## NaBaAs [P6_3/mmc, no. 194]
DD-RSH-CAM with spin-orbit coupling results
calculated band gap: 1.2 eV

## Cu3SnS4 [I-42m]
DFT (PBE) results
calculated band gap: 0.0 eV
lab value: Cu3SnS4 (tetragonal, I-42m): optical gap 1.47 eV (film, 298 K, Tauc plot)

## PdBrCl [P-1, no. 2]
HSE06 hybrid DFT results
calculated band gap: 2.0 eV

## RbBaBO3 [C2/m]
r2SCAN meta-GGA results
calculated band gap: 3.8 eV

## rhombohedral CsGeCl3 [R3m]
r2SCAN meta-GGA results
calculated band gap: 2.4 eV

## Rb4Hf5O12 [P-3m1, no. 164]
HSEsol results
calculated band gap: 5.2 eV

## Te2SO7 [Pmn2_1, no. 31]
DD-r2SCANH with spin-orbit coupling results
calculated band gap: 5.9 eV

## Mg2Si [Fm-3m]
HSEsol results
calculated band gap: 0.5 eV
lab value: band gap 0.78 eV (0 K)

## VOCl2 [C2/c, no. 15]
r2SCAN+rVV10 results
calculated band gap: 1.3 eV

## LaLuF6 [C2/m]
r2SCAN meta-GGA results
calculated band gap: 7.0 eV

## Mn3V2O8 [Cmce, no. 64]
r2SCAN+U results
calculated band gap: 2.3 eV

## Rb2AuBi [Cmcm, no. 63]
HSE06 hybrid DFT results
calculated band gap: 1.5 eV